Computed values

RPA@r²SCAN predicts that molybdenite (MoS$_{2}$) [P6$_{3}$/mmc, No. 194] (under 2 GPa) has a H − H(1T) of -301.0 meV per atom.